Computed values

compound & functional & remark & thermochemical threshold at 0 K [eV] \\
\hline
gas-phase electron-impact dissociative ionization WFCl$_{4}$ + e⁻ → Cl⁺ + WFCl$_{3}$ + 2e⁻ & PBE0-D3(BJ)//ωB97X-D3(BJ) & not checked against measurements & 16.06 \\
electron-impact cracking of ReBr$_{3}$ gas to ReBr$_{2}$⁺ + Br + 2e⁻ & CCSD(T)//ωB97X-D3(BJ) & not checked against measurements & 11.37 \\
the gas-phase dissociative ionization e⁻ + GaH2Me → GaHMe + H⁺ + 2 e⁻ & CCSD(T)//ωB97X-D3(BJ) & not checked against measurements & 17.05 \\
neutral loss of H$_{2}$O on electron ionization of gaseous NbF$_{5}$(OH$_{2}$) (products: NbF$_{5}$⁺ + H$_{2}$O + 2 e⁻) & ωB97M-V//ωB97X-D3(BJ) & not checked against measurements & 14.03 \\